First-principles data

When Hf3ZrO8 (space group Pmm2) is calculated with GGA-PBEsol, the calculated bandgap is 4.4 eV. We ran PBE+D4 on Al2GaInN4 (space group Pm, #6) and found that its calculated bandgap is 1.7 eV.